Computed values

SevenNet-0 (machine-learned potential) predicts that VTaC2 in P4/mmm has a K$_{0}$ of 328 GPa.